Calculated properties

Q: What does optB88-vdW give for Y2H2SeS3 in Pm (+1.5% uniaxial strain along [010])?
A: The calculated energy gap is 1.88 eV.

Task: estimate the GGA-PBEsol result for Tl2PbBr2I2 in C2/m, no. 12.
Answer: Debye characteristic temperature from elastic data 96.28 K

Task: estimate the GW (G₀W₀@HSE06) result for SrCa2PbTeSe3 in Pm, no. 6.
Answer: calculated Eg (direct) 3.388 eV

Task: estimate the SOGGA result for BaSrNb2O6 in Fm-3m, no. 225 (at 7.5 gigapascals) (remark: without LO-TO splitting).
Answer: highest Γ-point phonon frequency 800 cm-1

Task: estimate the GGA-PBEsol result for Y3PdAg2 in P4/mmm, no. 123 (at 1 gigapascals) (remark: without LO-TO splitting).
Answer: highest Γ-point phonon frequency 167 cm-1

Task: estimate the r²SCAN result for ordered Ge0.5Si0.5S2 in I-4, no. 82.
Answer: hole conductivity effective mass (directional harmonic mean) 1.216 m_0

Q: What does PET-OMat-S (machine-learned potential) give for CsHg2 in Imma (remark: doubtful: it relaxed to a cell whose proportions differ from the given one's by over 8%; without LO-TO splitting)?
A: The highest Γ-point phonon frequency is 61 cm-1.

Q: What does HSE give for strontium hafnium selenide in P-1, no. 2?
A: The calculated Eg (direct) is 1.161 eV.

Task: estimate the SG4 result for Cu2SnS3 in Imm2.
Answer: calculated energy gap 0.00 eV

Q: What does GGA-PBEsol give for Zr5Cd in P4/mmm, no. 123?
A: The minimum optical phonon frequency ω_min at the Γ point (imaginary modes negative) is 58.07 cm-1, the ρph(300 K) in the ab plane is 50.52 micro-ohm cm, the e-ph resistivity at 300 K (I ∥ c) is 85.99 micro-ohm cm, the dimensionless electron–phonon coupling λel-ph is 0.786 and the average distance an electron travels between collisions at 300 K is 2.355 nm.

Q: What does rVV10 give for SnB2O3Cl2 in P31m, no. 157?
A: The isotropic shear modulus μ (Hill approximation) is 44.05 GPa, the Young's modulus (Voigt–Reuss–Hill average) is 114.0 GPa, the stiffness matrix element C11 is 211.2 GPa, the stiffness matrix element C12 is 97.29 GPa and the stiffness matrix element C13 is 40.14 GPa.

Q: What does rVV10 give for InSiTe3 in C2/m, no. 12?
A: The enthalpy of formation is -0.17 eV atom⁻¹.

Q: What does r²SCAN give for Pt4Cd in R-3m?
A: The density of states within about 0.2 eV of the Fermi energy is 1.143 states/eV per atom.

Task: estimate the GGA-PBEsol result for ordered Zr0.25Ti0.75Ag in P4mm, no. 99.
Answer: K0 129 GPa

Task: estimate the GGA-PBEsol result for WNi3In2 in P4/mmm, no. 123.
Answer: density of states within about 0.2 eV of the Fermi energy 0.678 states/eV per atom, isotropic shear modulus μ (Hill approximation) 58.36 GPa, Young's modulus (Voigt–Reuss–Hill average) 157.4 GPa, stiffness matrix element C11 226.5 GPa, stiffness matrix element C12 145.9 GPa and stiffness matrix element C13 152.4 GPa

Q: What does r²SCAN give for ZrMo2O8 in C2/c (-2% uniaxial strain along [100])?
A: The calculated Eg (direct) is 3.395 eV.

Task: estimate the r²SCAN result for GaInAsSb in P3m1 (-0.75% biaxial strain in the (11-20) plane).
Answer: mean atomic volume 28.5 Å³ per atom

Task: estimate the rVV10 result for ZrTi2SnS8 in P2/m (+1.5% biaxial strain in the (001) plane, other dimensions held).
Answer: calculated energy gap 0.00 eV

Task: estimate the LDA result for CoCuPt8 in Cmmm.
Answer: net magnetization 0.26 μB per atom

Task: estimate the GGA-PBEsol result for CuNbO3 in C2/m, no. 12 ((001) plane strained biaxially by +2%, remaining dimensions unchanged).
Answer: ΔE vs. the undeformed cell 4.118 meV per atom and average in-plane stress (σxx + σyy)/2 (tensile > 0) 2.493 GPa

Q: What does GGA-PBEsol give for CaInMnF6 in P312 (remark: without LO-TO splitting)?
A: The highest Γ-point phonon frequency is 424 cm-1.

Q: What does GGA-PBEsol give for Ni2PtAg3Bi6 in R-3, no. 148 ((0001) plane strained biaxially by -0.5%)?
A: The density of states within about 0.4 eV of the Fermi energy is 0.400 states/eV per atom, the ΔE vs. the undeformed cell is 0.410 meV per atom and the average in-plane stress (σxx + σyy)/2 (tensile > 0) is -0.640 GPa.

Task: estimate the vdW-DF2 result for LaIn2Al in P4/mmm (remark: doubtful).
Answer: mean Fermi velocity ⟨vF⟩ 5.926 10⁵ m/s

Task: estimate the PET-MAD-S 1.6 (machine-learned potential) result for nine-layer rhombohedral barium ruthenate (uniaxial [0001] strain of +1.6%, laterally clamped).
Answer: minimum optical phonon frequency ω_min at the Γ point (imaginary modes negative) 53.45 cm-1